Simulation summary

H4FeO2Br2 (C2/m) / PBEsol+DMFT / calculated E_gap 3.1 eV
Ta3NbV2N6 (P-6) / DFT-r2SCAN / length of lattice vector a 5.107 Å / lattice parameter c 5.671 Å / density 10.65 g/cc / mean nearest-neighbour distance 2.048 Å